Computed values

At the rev-vdW-DF2//r2SCAN+rVV10 level, the reaction Hf(NEtMe)4 → Hf(NEtMe)3* + NEtMe* (dissociative adsorption) on bare Si(100), with buckled dimers (p(2×2)) (1.18 nm² cell) (remark: not checked against measurements) shows a precursor-state adsorption energy before reaction (negative = bound) of -3.75 eV and an E(product, best site found) − E(separated reactants) of -3.73 eV.

According to r2SCAN+rVV10, the reaction O-H* + SiCl4 → O-SiCl3* + HCl (first ligand exchange) on OH-covered a-SiO<sub>2</sub> with 4.1 OH nm⁻² (1.45 nm² simulation cell) (remark: not checked against measurements; one patch of a glass that a learned potential made) has a precursor-state adsorption energy before reaction (negative = bound) of -0.60 eV, a net reaction energy including product desorption, from separated reactants to separated products of -0.32 eV, an overall reaction energy at the best site found, separated reactants to separated products of -0.61 eV, a reaction energy from separated reactants to adsorbed products, before desorption of -0.69 eV and an E<sub>des</sub> of the gaseous product of 0.37 eV.